DFT results

| Compound | Space group | Method | Result |
|---|---|---|---|
| orthorhombic B1 Ba2 Ir1 | Cmcm, #63 | optB86b-vdW | formation energy from the elements -0.11 eV/atom |
| monoclinic Cl2 In1 Na1 | Cm, #8 | r2SCAN+rVV10 | calculated density 3.28 g cm⁻³; energy relative to the most stable decomposition products 57 meV atom⁻¹; cohesive energy of the solid 3.12 eV/atom |